{"compound": "monoclinic Li2InBiTe4", "space_group": "P2/m", "method": "DFT (PBEsol)", "enthalpy of formation [eV atom⁻¹]": -0.52}
{"compound": "MgZn3Te4", "space_group": "Amm2", "method": "r2SCAN+SOC", "enthalpy of formation [eV atom⁻¹]": -0.66}
{"compound": "cubic TiSiO4", "space_group": "F-43m", "method": "SevenNet-l3i5 (machine-learned potential)", "enthalpy of formation [eV atom⁻¹]": -2.90}
{"compound": "La3ScS4", "space_group": "Cmmm", "method": "DFT (PBEsol)", "enthalpy of formation [eV atom⁻¹]": -2.14}
{"compound": "trigonal TiNb2V2N5", "space_group": "P3m1", "method": "PET-OMAD-S (machine-learned potential)", "enthalpy of formation [eV atom⁻¹]": -1.39}
{"compound": "Ta2FeCoPt4", "space_group": "Cmmm", "method": "r2SCAN meta-GGA", "enthalpy of formation [eV atom⁻¹]": -0.60}
{"compound": "BaHCl2", "space_group": "P2/m", "method": "r2SCAN meta-GGA", "enthalpy of formation [eV atom⁻¹]": -2.21}
{"compound": "trigonal HgSbAs", "space_group": "P3m1", "method": "HSE06 hybrid DFT", "enthalpy of formation [eV atom⁻¹]": 0.05}
{"compound": "hexagonal Ca3NBi", "space_group": "P6_3/mmc", "method": "WC", "remark": "doubtful: it includes the strain energy of another functional's geometry", "enthalpy of formation [eV atom⁻¹]": -1.09}
{"compound": "orthorhombic Zr4W4Al3Ga", "space_group": "Amm2", "method": "r2SCAN meta-GGA", "enthalpy of formation [eV atom⁻¹]": -0.29}
{"compound": "orthorhombic BaCaNi2Ru2Ge4", "space_group": "C222", "method": "MACE-MPA-0 (machine-learned potential)", "enthalpy of formation [eV atom⁻¹]": -0.46}
{"compound": "Sr2MgAlIn2", "space_group": "Cm", "method": "MACE-MPA-0 (machine-learned potential)", "enthalpy of formation [eV atom⁻¹]": -0.34}
{"compound": "tetragonal SrNiSiN", "space_group": "P4/nmm", "method": "r2SCAN meta-GGA", "enthalpy of formation [eV atom⁻¹]": -0.91}
{"compound": "tetragonal ZnAl2SnAs4", "space_group": "I-42m", "method": "r2SCAN+SOC", "enthalpy of formation [eV atom⁻¹]": -0.44}
{"compound": "AgMn2AlO4", "space_group": "I-42m", "method": "HSE06 hybrid DFT", "remark": "not the ground state", "enthalpy of formation [eV atom⁻¹]": -1.91}
{"compound": "MgWRh2", "space_group": "P4/mmm", "method": "r2SCAN meta-GGA", "enthalpy of formation [eV atom⁻¹]": -0.33}
{"compound": "orthorhombic Li3ClI2", "space_group": "Imm2", "method": "PET-OMat-S+D3(BJ) (machine-learned potential)", "enthalpy of formation [eV atom⁻¹]": -1.65}
{"compound": "trigonal NiRu2", "space_group": "P-3m1", "method": "r2SCAN meta-GGA", "enthalpy of formation [eV atom⁻¹]": 0.18}
{"compound": "monoclinic Na2SrBr4", "space_group": "C2/m", "method": "r2SCAN+D3(BJ)-ATM", "enthalpy of formation [eV atom⁻¹]": -2.19}
{"compound": "orthorhombic Ti2Ga3B", "space_group": "Imm2", "method": "RPA@r2SCAN", "enthalpy of formation [eV atom⁻¹]": -0.19}
{"compound": "tetragonal Ti3Zn2Sn", "space_group": "P4/mmm", "method": "r2SCAN meta-GGA", "enthalpy of formation [eV atom⁻¹]": -0.20}
{"compound": "orthorhombic Cu3Si", "space_group": "Cmmm", "method": "r2SCAN meta-GGA", "enthalpy of formation [eV atom⁻¹]": 0.02, "experimental value": "Cu3Si (phase not stated): formation enthalpy -13.6 kJ/mol"}
{"compound": "tetragonal Au2CaSiTe4", "space_group": "I-42m", "method": "HSE06 hybrid DFT", "enthalpy of formation [eV atom⁻¹]": -0.46}
{"compound": "tetragonal V2Al", "space_group": "I4/mmm", "method": "HSE06 hybrid DFT", "remark": "doubtful: it includes the strain energy of another functional's geometry", "enthalpy of formation [eV atom⁻¹]": -0.28}
{"compound": "rhombohedral Cd2Mg3S2Te3", "space_group": "R3m", "method": "r2SCAN meta-GGA", "enthalpy of formation [eV atom⁻¹]": -0.96}
{"compound": "tetragonal ZrAlZn", "space_group": "I4mm", "method": "r2SCAN+SOC", "enthalpy of formation [eV atom⁻¹]": -0.31}
{"compound": "monoclinic MgCd2ZnS4", "space_group": "Pm", "method": "DFT-LDA", "enthalpy of formation [eV atom⁻¹]": -0.92}
{"compound": "orthorhombic Sn2AlNbO6", "space_group": "Pmm2", "method": "DFT (PBEsol)", "remark": "doubtful: it relaxed to a cell whose proportions differ from the given one's by over 8%", "enthalpy of formation [eV atom⁻¹]": -2.16}
{"compound": "tetragonal BaZnTiSe4", "space_group": "P4/nbm", "method": "r2SCAN meta-GGA", "enthalpy of formation [eV atom⁻¹]": -1.48}
{"compound": "trigonal BaY3Al8", "space_group": "P3m1", "method": "HSE06 hybrid DFT", "remark": "doubtful: it includes the strain energy of another functional's geometry", "enthalpy of formation [eV atom⁻¹]": -0.44}
{"compound": "rhombohedral CaCdO2", "space_group": "R-3m", "method": "DFT (PBEsol)", "enthalpy of formation [eV atom⁻¹]": -2.08}
{"compound": "orthorhombic Ti3Ta2NbW3Al3", "space_group": "Imm2", "method": "DFT (PBEsol)", "enthalpy of formation [eV atom⁻¹]": -0.17}